Calculated properties

The (11-20) facet of NbW3 (R-3m) was studied in r2SCAN, where its work function φ equals 4.69 eV.